Computed values

We ran ωB97M-V//PBE0-D3(BJ) on the gas-phase reaction GaMe2Cl + NH3 → GaMeCl(NH2) + CH4 (remark: not checked against measurements; the barrier from the reactants' complex may be much higher) and found that its enthalpy of activation at 298 K (one step, relative to separated reactants) is 83.9 kJ mol⁻¹, its one-step Gibbs free energy barrier at 298 K and 1 bar relative to the separated reactants is 128 kJ mol⁻¹, its one-step Gibbs free energy barrier at 500 K and 1 bar relative to the separated reactants is 158 kJ mol⁻¹ and its one-step Gibbs free energy barrier at 700 K and 1 bar relative to the separated reactants is 186 kJ mol⁻¹.

When PtCl2(CO)2 + H2 → PtH2Cl2(CO)2 (gas phase, oxidative addition) is calculated with PW6B95-D3(BJ)//ωB97X-D3(BJ) (remark: the same calculation in ωB97M-V missed its lab check on activation energies), the enthalpy barrier at 298 K with respect to the free reactants on the singlet potential energy surface is 141.2 kJ mol⁻¹.

We ran ωB97M(2)//PBE0-D3(BJ) on the gas-phase reaction SiH2(NMe2)2 + HF → SiHF(NMe2)2 + H2 (remark: not checked against measurements; the barrier from the reactants' complex may be much higher) and found that its enthalpy of activation at 298 K (one step, relative to separated reactants) is 101.0 kJ mol⁻¹.

When the gas-phase reaction TiCp(NMe2)3 → TiCpH(NMe2)2 + MeN=CH2 is calculated with ωB97M(2)//PBE0-D3(BJ) (remark: not checked against measurements), the single-step enthalpy barrier at 298 K is 210.4 kJ mol⁻¹.